Computed values

crystal; symmetry; method; mean distance from Sr to its 9 nearest neighbours [Å]
Ag2S2SeSr2; C2/m, #12; r²SCAN; 3.205